According to HSE06+D3, CuSbAs$_2$ (I$\bar{4}$2d, No. 122) has a magnetic moment of 0.0 μB per atom.